K2MgAu2 in #71 / r²SCAN+rVV10 / ratio of the second-largest to the largest principal plasma energy: 0.86 / flat-surface absorptance averaged over the solar spectrum: 35 % / T_vis (daylight, 10 nm thick film): 64 % / plasmonic quality factor −ε_1/ε_2 at 633 nm: 1.88 / spectral reflectance at 633 nm: 60 % / polarization contrast in reflectance at 633 nm: 70 points
Cs2Au3 in #166 / r2SCAN / ratio of the second-largest to the largest principal plasma energy: 1 / flat-surface absorptance averaged over the solar spectrum: 58 % / plasmonic quality factor −ε_1/ε_2 at 1550 nm: 0.83 / spectral reflectance at 1550 nm: 61 % / polarization contrast in reflectance at 1550 nm: 48 points
TaNbRe2 in #225 / r2SCAN / ratio of the second-largest to the largest principal plasma energy: 1 / flat-surface absorptance averaged over the solar spectrum: 40 % / T_vis (daylight, 10 nm thick film): 16 % / plasmonic quality factor −ε_1/ε_2 at 633 nm: 0.09 / spectral reflectance at 633 nm: 64 % / polarization contrast in reflectance at 633 nm: 0 points
TaC in #194 / r²SCAN+rVV10 / ratio of the second-largest to the largest principal plasma energy: 0.97 / flat-surface absorptance averaged over the solar spectrum: 36 % / T_vis (daylight, 10 nm thick film): 35 % / plasmonic quality factor −ε_1/ε_2 at 633 nm: 0.58 / spectral reflectance at 633 nm: 62 % / polarization contrast in reflectance at 633 nm: 10 points
BaBi2 in #139 / r2SCAN / ratio of the second-largest to the largest principal plasma energy: 1 / flat-surface absorptance averaged over the solar spectrum: 33 % / T_vis (daylight, 10 nm thick film): 68 % / plasmonic quality factor −ε_1/ε_2 at 633 nm: 2.17 / spectral reflectance at 633 nm: 69 % / polarization contrast in reflectance at 633 nm: 62 points
Na4SrPd in #63 / r2SCAN / ratio of the second-largest to the largest principal plasma energy: 0.83 / flat-surface absorptance averaged over the solar spectrum: 22 % / T_vis (daylight, 10 nm thick film): 69 % / plasmonic quality factor −ε_1/ε_2 at 633 nm: 2.28 / spectral reflectance at 633 nm: 77 % / polarization contrast in reflectance at 633 nm: 17 points
CrB-type ScSi in #63 / r2SCAN / ratio of the second-largest to the largest principal plasma energy: 0.50 / flat-surface absorptance averaged over the solar spectrum: 50 % / T_vis (daylight, 10 nm thick film): 32 % / plasmonic quality factor −ε_1/ε_2 at 633 nm: 0.00 / spectral reflectance at 633 nm: 41 % / polarization contrast in reflectance at 633 nm: 7 points